r²SCAN run on tellurium-I, -1% biaxial strain in the (0001) plane finished: hole eff. mass (directional harmonic avg.) = 0.208 mₑ, ΔE vs. the undeformed cell = 0.382 meV/atom, mean in-plane normal stress in the tension-positive convention = -0.170 GPa [measured: unstrained Te (P3121): hole mass 0.19 m_e (density-of-states)]
GGA-PBEsol run on GaAlAs2 (space group Pmc21) finished: hole eff. mass (directional harmonic avg.) = 0.185 mₑ
r²SCAN run on AlNbC2 (space group P63mc), on the lattice of GaNbC2 (remark: doubtful) finished: hole eff. mass (directional harmonic avg.) = 0.388 mₑ
GGA-PBEsol run on trigonal SSeZn2 (space group P3m1), -3.6% biaxial strain in the (0001) plane finished: hole eff. mass (directional harmonic avg.) = 0.309 mₑ, ΔE vs. the undeformed cell = 25.44 meV/atom, mean in-plane normal stress in the tension-positive convention = -5.671 GPa